First-principles data

crystal; case; functional; remark; s-projected atomic spin population (PAW sphere) [electrons]; p spin population ρ_p inside the atom's PAW sphere [electrons]; d-orbital spin population in the atom's PAW sphere [electrons]
non-crystalline InGaZnO₄; "Ga atom (neighbours O at 1.77, 1.79 and 1.88 Å; nearest metal Zn at 2.94 Å; 1.78 Å from the defect) at an O vacancy (charge +1; the missing O was bonded to 2 Ga and 1 Zn; nearest metals Ga at 1.8 Å, Ga at 1.8 Å, Zn at 2.4 Å, Ga at 3.9 Å and In at 3.9 Å)"; r2SCAN meta-GGA; "a learned potential made the glass; this form is never the stable one in HSE06"; 0.031; 0.067; 0.014